Computed values

1. iron (I4/mmm): LDA DOS within ~0.4 eV of E_F 1.407 states/eV per atom, largest local magnetic moment (spin contribution) 1.388 μB; vs experimental value: Fe (γ, Fm-3m): ordered moment 0.7 μB (for Fe, neutron diffraction)
2. CdSnO₂ (P2₁/m): vdW-DF-cx V/N 17.3 Å^3/atom
3. KCu₂TaSe₄ (Ama2), +1% biaxial strain in the (010) plane: r2SCAN calculated lowest direct bandgap 1.963 eV
4. LaLuAl₂O₆ (P3̄m1), +0.75% biaxial strain in the (11-20) plane: MACE-MPA-0 (machine-learned potential) strain energy per atom 0.813 meV/atom, average of the two in-plane principal stresses (tension taken as positive) 1.395 GPa